PBEsol ΔSCF on r2SCAN+rVV10 geometries run on clean Al(111) surface, C atom (in C2H6N; bonded to 3 H and N; one of 2 alike) of reacted Sn(NMe2)4 (split into C6H18N3Sn (on Al) and C2H6N (on Al)), adsorbate coverage of 0.91 per nm² (remark: its lab check passed, but had no case like this; other products may be lower) finished: C 1s core-level binding energy relative to E_F (calibrated against one experimental peak) = 285.42 eV
DD-PBE0 run on interstitial H in amorphous In-Si oxide (In:Si = 5:1), 155-atom sample no. 4, Fermi level at the conduction band minimum, against ½H2 (remark: a learned potential made the glass; the activation energy is too high, to judge by measurements on In-Ga-Zn oxides) finished: E_form,min + E_mig (long-range), charge +1 = 0.49 eV
TASK on r2SCAN geometries run on Ce-doped β-Ga₂O₃ (C2/m, 1.67% of Ga sites substituted, 6.3×10²⁰ cm⁻³), dopants: neutral and periodic, site neighbors: 6 O, lattice: undoped r2SCAN, SOC: off (remark: not checked against measurements; one dopant per cell can't show mixed charge states; dopant states pin the Fermi level, so the carrier count is an estimate) finished: free-electron-to-donor ratio n/N_D = 0.24
r2SCAN+rVV10 run on initially bare Ir(100), after adsorbing 10.2 N per nm², removal of one surface atom as Ir(g), 1.18 nm² cell (remark: not checked against measurements; a rebuilt layer, which a real surface needn't reach; an upper bound) finished: minimum removal energy over the sites sampled, any ligands coming from the surface = 8.64 eV
HSE06 (partly with r2SCAN force constants) + T-matrix and Boltzmann transport run on rutile stannic oxide (space group P4₂/mnm, No. 136), Mg interstitial, charge state +2, free-carrier scattering neglected, directionally averaged (remark: the same calculation in r2SCAN missed its lab check on dopants that give free carriers; the defect's scattering is probably a little low) finished: lattice heat conductivity for 1 × 10¹⁷ defects per cubic centimetre at 300 K = 47.7 W/m·K, 300 K lattice thermal conductivity at a defect density of 1E18 cm-3 = 47.4 W/m·K, κ_L at 300 K with 1 × 10¹⁹ defects/cm³ = 45.0 W/m·K, 300 K lattice thermal conductivity at a defect density of 1E20 cm-3 = 32.7 W/m·K, lattice thermal conductivity at 300 K for a defect concentration of 1 × 10²¹ cm⁻³ = 14.7 W/m·K
r2SCAN+rVV10 run on shorted metal-ferroelectric-metal structure of Pca2_1 Hf₀.₅Zr₀.₅O₂(001) with Ti-terminated TiN(111) as top and bottom electrodes, 8 cation planes thick, ordered alloy, rock-salt TiN strained to fit the film, abrupt single-domain model, polarization counted from cubic fluorite, with Hf in place of all the outermost cations at its top interface, polarized away from the top interface, at the interface that the polarization points toward (remark: not checked against measurements; the film became distorted at an interface; the film reconstructed here) finished: number of contacts per unit area between film O and electrode Ti atoms = 22.7 per nm², shortest distance from a film oxygen atom to an electrode titanium atom = 2.09 Å, average O(film)–Ti(electrode) contact distance = 2.19 Å, number of contacts per unit area between film Hf and electrode Ti atoms = 12.6 per nm², shortest distance from a film hafnium atom to an electrode titanium atom = 2.86 Å, average Hf(film)–Ti(electrode) contact distance = 3.27 Å
G0W0@ωB97X-D3(BJ)//ωB97X-D3(BJ) run on gaseous InBr3, name: indium tribromide (remark: not checked against measurements) finished: binding energy of the occupied level numbered 2 from the HOMO, degenerate sets counted once = 11.1 eV, binding energy of the occupied level numbered 3 from the HOMO, degenerate sets counted once = 11.7 eV, binding energy of the occupied level numbered 4 from the HOMO, degenerate sets counted once = 12.4 eV, binding energy of the occupied level numbered 5 from the HOMO, degenerate sets counted once = 14.9 eV, binding energy of the occupied level numbered 6 from the HOMO, degenerate sets counted once = 23.9 eV, binding energy of the occupied level numbered 7 from the HOMO, degenerate sets counted once = 24.4 eV
DD-PBE0 on HSE06 geometries run on wurtzite gallium(III) nitride, complex of a Cd-for-Ga substitution and a Sn-for-Ga substitution, charge +1, spin 1/2, about Cs symmetry, nucleus: Cd with 4 N at 2.13 to 2.25 Å, part of the defect, 2.25 Å from the atom with the most spin (remark: the isotropic part lacks core polarization) finished: ¹¹¹Cd isotropic hyperfine coupling constant = 374 MHz, ¹¹¹Cd dipolar hyperfine constant A_dip (A∥ = A_iso + 2A_dip) = -47.4 MHz
r2SCAN with a full core hole run on amorphous InGaZnO₄ generated with a cooling rate of 3 K/ps, O atom (neighbours Zn at 1.88 Å (which has 4 O), In at 2.09 Å (5 O), In at 2.09 Å (6 O)), quenched structure 8, no defects, broadening of 1 eV, energy axis shifted so the ZnO peak matches experiment (remark: such values missed their lab check; a learned potential made the glass) finished: photon energy at which the O K-edge absorption cross section first reaches 0.25 Mb = 531.37 eV, O K-edge XAS centroid (528–548 eV) = 538.26 eV, 1st peak energy in O K-XANES (of 4 peaks) = 532.6 eV, O K-edge XAS peak position (peak 2 of 4) = 534.6 eV, O K-edge photoabsorption peak location (no. 3 of 4) = 538.1 eV, location of the 4th of 4 maxima in the O K-edge absorption cross-section = 540.0 eV
HSE06 on r2SCAN geometries run on amorphous oxide with a metal composition of In:Ga:Zn = 1:4:1, O atom (bonded to 2 In and 1 Ga; 2.69 Å from the defect) at an O vacancy holding one H (charge -1; as H on metal; the missing O was bonded to 1 In and 2 Ga; nearest metals In at 1.7 Å, Ga at 1.9 Å, Ga at 1.9 Å, Ga at 3.2 Å and Ga at 3.6 Å) (remark: such values missed their lab check; a learned potential made the glass; metals trap two of the electrons, and in HSE06 such forms are almost never as stable as charge +1) finished: C_Q (e²qQ/h) of ¹⁷O = 5.76 MHz
DD-PBE0 on HSE06 geometries run on HfZrO₄ (hafnium zirconate) (space group Pc, No. 7), complex of a La-for-Zr substitution and a N-for-O substitution, polar orthorhombic phase, Hf and Zr in alternate (001) planes, charge +1, spin 1/2, on the O site with 2 Hf and 2 Zr at a mean 2.19 Å, about C1 symmetry, nucleus: Zr with 6 O at 1.97 to 2.25 Å and 1 N at 2.17 Å, 2.17 Å from the atom with the most spin finished: spin density integrated over the atom's Voronoi cell = -0.007 electrons
HSE run on SiO2 on Si0.75Ge0.25(001) strained to Si, Ge atom (bonded to 3 Si at 2.38 to 2.41 Å and 1 Ge at 2.43 Å; 4.8 Å from the defect's centre; 6.2 Å into the Si0.75Ge0.25 from the interface) at interstitial H (charge -1; 8.7 Å into the Si0.75Ge0.25 from the interface) in a stack (remark: one small model of the interface; the alloy is an ordered stand-in) finished: IAO atomic charge of germanium in the electronic ground state = -0.10 e